| Crystal | Space group | System | Method | Remark | Result |
|---|---|---|---|---|---|
| adsorbate-free Ir (111) facet | - | C atom (in C2H6N; bonded to 3 H and N; one of 2 alike) of the adsorbed product of the step Ti(NMe2)4 → Ti(NMe2)3* + NMe2*, surface concentration Γ = 0.98 nm⁻² | RPBE ΔSCF on r²SCAN+rVV10 geometries | not checked against measurements; the product may have lower forms | core-level C 1s binding-energy shift (relative to C bonded to 3 H and N in gaseous Ti(NMe2)4, a mean over 8 such atoms, after adding the adsorbate-free surface's work function) -0.34 eV |
| clean m-HfO2(-111) | - | C atom (bonded to 3 H and S) of intact adsorbed MeSH, surface concentration Γ = 0.76 nm⁻² | r²SCAN ΔSCF on r²SCAN+rVV10 geometries | not checked against measurements; at best metastable, as a reacted form is lower | core-level C 1s binding-energy shift (relative to C bonded to 3 H and S in gaseous MeSH) -0.65 eV; initial-state part of the C 1s shift (relative to C bonded to 3 H and S in gaseous MeSH) 0.83 eV; final-state (screening) part of the C 1s shift (relative to C bonded to 3 H and S in gaseous MeSH) -1.48 eV |
| bare β-Si3N4(0001) | - | C atom (bonded to F and 2 C, and to N of the surface) of intact adsorbed hexafluorobutadiene, coverage 0.67 per nm² | HSE06 ΔSCF on r²SCAN+rVV10 geometries | not checked against measurements; the surface is metastable, as it has a lower form; at best metastable, as a reacted form is lower | shift in C 1s binding energy relative to the C with 2 C and F neighbours in gaseous C4F6 0.75 eV |
| adsorbate-free Mo (110) facet | - | C atom (bonded to H and C, and to 3 Mo of the surface; one of 2 alike) of intact adsorbed C2H2, surface concentration Γ = 0.89 nm⁻² | PBEsol ΔSCF on r²SCAN+rVV10 geometries | not checked against measurements | C 1s core-level shift relative to C bonded to H and C in gas-phase C2H2 (adsorbate-free surface's work function added) -2.96 eV |
| amorphous SiO2 surface at a coverage of 4.1 F atoms per nm² | - | C atom (bonded to 3 H and O; one of 4 alike) of intact adsorbed Hf(OMe)4, surface concentration Γ = 0.69 nm⁻² | r²SCAN ΔSCF on r²SCAN+rVV10 geometries | not checked against measurements; one small patch, and a learned potential made the glass; the surface is metastable, as it has a lower form; at best metastable, as a reacted form is lower | C 1s core-electron binding energy shift (ΔCEBE) from C bonded to 3 H and O in an isolated Hf(OMe)4 molecule 0.39 eV; initial-state part of the C 1s shift (relative to C bonded to 3 H and O in gaseous Hf(OMe)4) 1.01 eV; final-state (screening) part of the C 1s shift (relative to C bonded to 3 H and O in gaseous Hf(OMe)4) -0.62 eV |
| bare GaN(10-10) | - | C atom (bonded to O and Mo; one of 5 alike) of intact adsorbed Mo(CO)6, coverage 1.01 per nm² | HSE06 ΔSCF on r²SCAN+rVV10 geometries | not checked against measurements; less sure, as electrons probably drifted into a level that the hole pulls down | C 1s XPS chemical shift vs. C bonded to O and Mo in gaseous molybdenum hexacarbonyl -1.36 eV |
| hydroxyl-terminated α-Al2O3(0001) at a bridging OH coverage of 15.3 nm⁻² | - | C atom (in C3NiO3; bonded to O and Ni; one of 3 alike) of the adsorbed product of the step Ni(CO)4 → Ni(CO)3* + CO, surface concentration Γ = 0.73 nm⁻² | PBEsol ΔSCF on r²SCAN+rVV10 geometries | not checked against measurements; the product may have lower forms; less sure, as electrons probably drifted into a level that the hole pulls down | C 1s core-electron binding energy shift (ΔCEBE) relative to the C with bonded neighbours O and Ni in Ni(CO)4 vapour -2.23 eV |
| 4H-SiC | P63mc, no. 186 | Al atom occupying a Si lattice site adjacent to a C self-interstitial, 4H polytype, charge +1, on the Si site with 4 C at 1.89 to 1.90 Å and the C site with 4 Si at 1.89 Å, atom: C with 1 C at 1.25 Å, 1 Si at 1.81 Å and 1 Al at 2.04 Å, part of the defect | HSE06 ΔSCF on r²SCAN geometries | such values missed their lab check | C 1s BE shift referenced to the mean over C sites in the pristine host 2.26 eV |
| 1 ML H(fcc)/Ru(0001) | - | C atom (in C9H24NO3Si, which has no bond to the surface; bonded to 3 H and C; one of 3 alike) of reacted (3-aminopropyl)triethoxysilane (turned into C9H24NO3Si (with H from the slab, with no bond to the surface)), surface concentration Γ = 0.63 nm⁻² | PBEsol ΔSCF on r²SCAN+rVV10 geometries | not checked against measurements; other products may be lower; the hole is probably overscreened in this small cell | core-level C 1s binding-energy shift (relative to C bonded to 3 H and C in gaseous APTES, after adding the adsorbate-free surface's work function) -0.10 eV |
| bare (001) surface of C54-TiSi2 | - | C atom (in C2H6Al; bonded to 3 H and Al, and to Ti of the surface) of reacted AlHMe2 (split into C2H6Al (on Si and Ti) and H (on Si and Ti)), surface concentration Γ = 0.64 nm⁻² | RPBE ΔSCF on r²SCAN+rVV10 geometries | not checked against measurements; the thin slab distorts; the surface is metastable, as it has a lower form; other products may be lower | core-level C 1s binding-energy shift (relative to C bonded to 3 H and Al in gaseous AlHMe2, after adding the adsorbate-free surface's work function) -1.70 eV |
| bare NiSi(010), in the setting Pnma, whose b is the shortest axis | - | C atom (bonded to N and 3 C; C-N 1.49 Å, C-C 1.53 Å) of intact adsorbed SiH2(NHtBu)2, coverage 0.44 per nm² | RPBE ΔSCF on r²SCAN+rVV10 geometries | not checked against measurements; the thin slab distorts; the surface is metastable, as it has a lower form | core-level C 1s binding-energy shift (relative to C bonded to N and 3 C in gaseous SiH2(NHtBu)2, after adding the adsorbate-free surface's work function) -0.26 eV |
| Si(100)-p(2×2) (clean, buckled dimers) | - | C atom (bonded to 3 H and C; one of 4 alike) of intact adsorbed SiH3(NiPr2), surface concentration Γ = 0.85 nm⁻² | HSE06 ΔSCF on r²SCAN+rVV10 geometries | not checked against measurements; at best metastable, as a reacted form is lower | C 1s CLS vs. the C site with 3 H and one C as bonded neighbors in gas-phase SiH3(NiPr2) -0.41 eV |
| clean c-TaN(100) with a distorted structure | - | C atom (bonded to 3 H and Si; one of 3 alike) of intact adsorbed SiHMe3, surface concentration Γ = 0.65 nm⁻² | r²SCAN ΔSCF on r²SCAN+rVV10 geometries | not checked against measurements; the thin slab distorts; the surface is metastable, as it has a lower form; the slab is probably too thin, so it may be 0.4 eV off; at best metastable, as a reacted form is lower; the hole is probably overscreened in this small cell | core-level C 1s binding-energy shift (relative to C bonded to 3 H and Si in gaseous SiHMe3, after adding the adsorbate-free surface's work function) -1.08 eV; final-state (screening) part of the C 1s shift (relative to C bonded to 3 H and Si in gaseous SiHMe3, after adding the adsorbate-free surface's work function) -2.09 eV |
| clean (100)-oriented TiN surface | - | C atom (in CH3Cl2Si; bonded to 3 H and Si) of reacted SiMeCl3 (split into CH3Cl2Si (on Ti) and Cl (on Ti)), surface concentration Γ = 0.86 nm⁻² | r²SCAN ΔSCF on r²SCAN+rVV10 geometries | not checked against measurements; other products may be lower; the hole is probably overscreened in this small cell; a charge-transfer final state, so the main line may lie higher | core-level C 1s binding-energy shift (relative to C bonded to 3 H and Si in gaseous SiMeCl3, after adding the adsorbate-free surface's work function) -3.57 eV; final-state (screening) part of the C 1s shift (relative to C bonded to 3 H and Si in gaseous SiMeCl3, after adding the adsorbate-free surface's work function) -1.76 eV |
| bixbyite (Ia-3) In2O3 with a hydroxylated (111) face carrying bridging OH at an areal density of 3.4 nm⁻² | - | C atom (in C2H6In; bonded to 3 H and In; C-In 2.14 Å) of the adsorbed product of the step O-H* + InMe3 → O-InMe2* + CH4, surface concentration Γ = 0.56 nm⁻² | r²SCAN ΔSCF on r²SCAN+rVV10 geometries | not checked against measurements; the product may have lower forms | shift in carbon 1s binding energy from that of carbon bonded to 3 H and In in trimethylindium vapour -1.46 eV; initial-state effect on the C 1s CLBE shift, referenced to C bonded to 3 H and In in InMe3 vapor -0.42 eV; relaxation contribution to the C 1s BE shift relative to C bonded to 3 H and In in the free InMe3 molecule -1.04 eV |
| amorphous InGaZnO4 with 6.9 OH per nm² | - | C atom (in C6H15O3Ti; bonded to H, O and 2 C; one of 2 alike) of the adsorbed product of the step O-Ti(OiPr)3* + H2O → O-Ti(OH)(OiPr)2* + iPrOH (earlier: Ti(OiPr)4 binds at O-H and loses OiPr as iPrOH), coverage 0.86 per nm² | r²SCAN ΔSCF on r²SCAN+rVV10 geometries | not checked against measurements; one small patch, and a learned potential made the glass; the surface is metastable, as it has a lower form; the product may have lower forms | core-level C 1s binding-energy shift (relative to C bonded to H, O and 2 C in gaseous Ti(OiPr)4) -0.36 eV; initial-state part of the C 1s shift (relative to C bonded to H, O and 2 C in gaseous Ti(OiPr)4) 0.39 eV; final-state (screening) part of the C 1s shift (relative to C bonded to H, O and 2 C in gaseous Ti(OiPr)4) -0.75 eV |
| Pt(111), with a quarter layer of O in fcc hollows (2×2) | - | C atom (in C9H15Pt; bonded to 2 H and C, and to Pt of the surface) of the adsorbed product of the step Pt(MeCp)Me3 → C9H15Pt* + H* (Pt(MeCp)Me3 dissociates at a C-H bond of the ring's methyl), coverage 0.94 per nm² | RPBE ΔSCF on r²SCAN+rVV10 geometries | not checked against measurements; the program warned about the relaxation's electronic state; the product may have lower forms | core-level C 1s binding-energy shift (relative to C bonded to H, 2 C and Pt in gaseous Pt(MeCp)Me3, C-C 1.43 Å, C-Pt 2.33 Å, after adding the adsorbate-free surface's work function) -0.74 eV |
| hydroxylated monoclinic ZrO2(-111), with 4.5 bridging OH per nm² | - | C atom (bonded to H, 2 C and Ru; one of 5 alike) of intact adsorbed RuCpEt(CO)2, coverage 0.75 per nm² | r²SCAN ΔSCF on r²SCAN+rVV10 geometries | not checked against measurements | core-level C 1s binding-energy shift (relative to C bonded to H, 2 C and Ru in gaseous RuCpEt(CO)2) -0.38 eV; initial-state part of the C 1s shift (relative to C bonded to H, 2 C and Ru in gaseous RuCpEt(CO)2) 0.49 eV; final-state (screening) part of the C 1s shift (relative to C bonded to H, 2 C and Ru in gaseous RuCpEt(CO)2) -0.87 eV |
| adsorbate-free Co (0001) facet | - | C atom (bonded to 2 O and C) of intact adsorbed tBuCOOH, surface concentration Γ = 1.19 nm⁻² | r²SCAN ΔSCF on r²SCAN+rVV10 geometries | not checked against measurements | core-level C 1s binding-energy shift (relative to C bonded to 2 O and C in gaseous tBuCOOH, after adding the adsorbate-free surface's work function) -2.29 eV; initial-state part of the C 1s shift (relative to C bonded to 2 O and C in gaseous tBuCOOH, after adding the adsorbate-free surface's work function) 2.23 eV; final-state (screening) part of the C 1s shift (relative to C bonded to 2 O and C in gaseous tBuCOOH, after adding the adsorbate-free surface's work function) -4.52 eV |
| adsorbate-free Cu (111) facet | - | C atom (in CO; bonded to O, and to 3 Cu of the surface) of the adsorbed product of the step Ni(CO)4 → Ni(CO)3* + CO*, surface concentration Γ = 1.14 nm⁻² | RPBE ΔSCF on r²SCAN+rVV10 geometries | not checked against measurements; the product may have lower forms | C 1s BE shift (adsorbate-free surface WF added, ref. C bound to O and Ni in Ni(CO)4 gas) -3.54 eV |